Calculated properties

Within r²SCAN+rVV10, ZrO$_{2}$:Be (Pca2₁, 3.12% cation-site substitution, 1.56% of O sites vacant for charge balance) (in-plane lattice fixed to the polar phase's (111) plane at +2% biaxial strain, most stable orientation of this phase, one Zr$_{31}$BeO$_{63}$ special quasirandom structure) is found to have an ECN of Be of 3.0, a d$_{mean}$(Be), bond length of 1.560 angstrom, an ECN of Zr of 6.5, a d$_{mean}$(Zr), bond length of 2.144 angstrom, an ECN of O of 3.2 and a d$_{mean}$(O), bond length of 2.119 angstrom.